crystal, space group, case, method, result
MnFeCo2Ni4, Pmm2, +0.5% uniaxial strain along [001], MEAM (force field), average volume per atom 11.3 Å³/atom
Sc2Al, P63/mmc, -, SCAN, density of states N(E) averaged over approximately E_F ± 0.2 eV 1.133 states/eV per atom